Calculated properties

## NiGeO3 (space group No. 161)
Boltzmann equation in r2SCAN+U results
remark: without scattering by spins
r2SCAN+U Boltzmann-transport phonon thermal conductivity anisotropy factor (highest/lowest direction) at T = 300 K: 1.17
smallest principal value of the lattice thermal conductivity tensor at 300 K from the Boltzmann transport equation with r²SCAN+U: 16.81 W/m-K
κl,avg at T = 300 K from r²SCAN+U: 17.78 W/m-K